Computed values

Crystal  Space group  Case  Theory  Remark  Result
titanium disilicide  Cmcm  P interstitial, P kicks out one Si and occupies its site, P2 partial pressure of 1 bar, neglecting compound formation  r2SCAN meta-GGA  not checked against measurements; the lowest interstitial has a host atom off its site, which may take a high barrier to reach; in the undisturbed crystal it would dissolve less, bind to vacancies more strongly and perhaps move faster  log₁₀ ceq (dissolved P atoms per host atom, T = 100 °C) -52.2; log₁₀ ceq (dissolved P atoms per host atom, T = 400 °C) -30.9; log₁₀ ceq (dissolved P atoms per host atom, T = 800 °C) -20.9
platinum  Fm-3m  P interstitial, in equilibrium with PH3 and H2 at 1 bar each, compound phases excluded  r2SCAN meta-GGA  not checked against measurements; run without spin, though r2SCAN would give the crystal moments  log₁₀ ceq (dissolved P atoms per host atom, T = 100 °C) -5.7; log₁₀ ceq (dissolved P atoms per host atom, T = 400 °C) -3.0
cobalt  P6_3/mmc  P interstitial, FM, p_PH3 = p_H2 = 1 bar, compound phases excluded  r2SCAN on rescaled RPBE geometries  not checked against measurements; this functional tends to overestimate metals' moments  log₁₀ ceq (dissolved P atoms per host atom, T = 100 °C) -28.3; log₁₀ ceq (dissolved P atoms per host atom, T = 400 °C) -15.1; log₁₀ ceq (dissolved P atoms per host atom, T = 800 °C) -8.8
Ni3Al  Pm-3m  interstitial P, under 1 bar of P2, if no compound forms  RPBE on rescaled r2SCAN geometries  not checked against measurements; run without spin, though r2SCAN would give the crystal moments  log₁₀ ceq (dissolved P atoms per host atom, T = 400 °C) -2.9; log₁₀ ceq (dissolved P atoms per host atom, T = 800 °C) -3.9